Simulation summary

formula & symmetry & case & theory & remark & result \\
\hline
In₃N₂P & I4̄m2, tetragonal & - & r2SCAN & - & mass per unit volume 6.020 g/cm3; average nearest-neighbor distance 2.252 Å; a 3.775 Å; cell length c 15.62 Å; ⟨d⟩ from the In site to its 4 NNs 2.300 Å \\
SnPb₃O₆ & R3̄, rhombohedral & ε_[112̄0] = +1%, uniaxial & HSE06 & - & calculated energy band gap 1.65 eV \\
Zn₂PtZr & F4̄3m, cubic & - & PET-OMAD-S (machine-learned potential) & without LO-TO splitting & highest phonon wavenumber at q = 0 (without LO–TO splitting) 207 cm⁻¹ \\
BaSr5O6 & P-62m & - & evGW0@PBEsol & - & calculated energy band gap 4.58 eV \\
Sr₂As₂O₂TeSe₂ & C2/m, monoclinic & - & PBEsol & doubtful: the cell and its end members may not have kept one structure & energy of mixing ΔE_mix (reference states: Sr₂As₂O₂Te₃ and Sr₂As₂O₂Se₃, both in space group C2/m) 15.66 meV/atom \\
CaK₂Cl₄ & C2/m, monoclinic & biaxially strained by +1% in the (010) plane & HSEsol & - & calculated energy band gap 6.30 eV \\
Ca2PdPtH8 & C2/m & - & PBEsol & - & volume per atom 10.4 Å^3/atom \\
HfBa₂Se₄ & I4/mmm, tetragonal & +1.5% biaxial (001) strain at constant perpendicular cell length & r2SCAN & - & lowest optical phonon frequency at Γ (imaginary shown as negative) 25.16 cm⁻¹ \\
CoFe₂ & P3̄m1, trigonal & - & HSE06 & - & volume per atom 11.8 Å^3/atom \\
W₂RuTiN₄ & Pmm2, orthorhombic & - & MACE-MPA-0 (machine-learned potential) & - & lowest optical phonon frequency at Γ (imaginary shown as negative) 46.20 cm⁻¹ \\
CrW₂S₄Se₂ & P3m1, trigonal & - & HSE06 & doubtful: it includes the strain energy of another functional's geometry & formation energy per atom -0.63 eV atom⁻¹ \\
TaGaO₄ & Cmmm, orthorhombic & ε_[010] = +2%, uniaxial & r2SCAN & - & strain energy Es 3.042 meV/atom; axial stress under uniaxial loading (tensile positive) 4.500 GPa \\
SnCd₂SiP₄ & I4̄, tetragonal & - & PBEsol & - & lowest optical phonon frequency at Γ (imaginary shown as negative) 59.15 cm⁻¹ \\
LuNa₃Br₆ & R3, rhombohedral & in the Na₃LuCl₆ lattice & r2SCAN & - & calculated lowest direct band-gap energy E_dir 5.326 eV \\
AlAgS₂ & R3̄m, rhombohedral & - & PBEsol & - & lowest optical phonon frequency at Γ (imaginary shown as negative) 68.19 cm⁻¹ \\
PbHf₃C & Cmcm, orthorhombic & - & r2SCAN & - & density of electronic states g(E) within roughly 0.2 eV on either side of the Fermi level 0.415 states/eV per atom \\
NS₂O & P1̄, triclinic & pressure: 8 GPa & r2SCAN+D3(BJ) & - & volume per atom 13.9 Å^3/atom \\
PbCdSTe & R3m & - & evGW0@PBEsol & - & calculated lowest direct band-gap energy E_dir 1.897 eV \\
CdBeGeSO₃ & P1, triclinic & - & PBEsol & - & volume per atom 14.1 Å^3/atom \\
Ti₅ZrO₆ & P6̄2m, hexagonal & - & LDA & doubtful: it includes the strain energy of another functional's geometry & energy of mixing ΔE_mix (reference states: TiO and ZrO, both in space group P6̄2m) 24.20 meV/atom \\
GeSi4C5 & I-4m2 & - & mBEEF & - & formation energy per atom -0.21 eV atom⁻¹ \\
Zn₂Be₂STe₃ & Pmm2, orthorhombic & - & HSE06 & - & volume per atom 23.2 Å^3/atom \\
W₃Ti & P4/mmm, tetragonal & - & r2SCAN+rVV10 & - & density of electronic states g(E) within roughly 0.2 eV on either side of the Fermi level 0.705 states/eV per atom; mean carrier speed at the Fermi energy 5.799 10⁵ m/s \\
HfSnO₃ & R3m, rhombohedral & - & SevenNet-l3i5 (machine-learned potential) & - & formation energy per atom -2.54 eV atom⁻¹ \\